Simulation summary

Q: What does LC-ωPBE-D3(BJ)/SMD//B3LYP-D4 give for neutral-water hydrolysis of the B-O bond of [BF3-OSiH3]⁻ (borosilicate-glass cluster) (3 further explicit waters, in pure water, direct path with no adduct) (remark: this method missed its lab check)?
A: The Δ‡G at 25 °C (greatest increase from the reactants or any preceding local minimum) is 171.0 kJ mol⁻¹ and the log10 of the Eyring rate constant per bond (s⁻¹) in pure water at 25 °C is -17.2.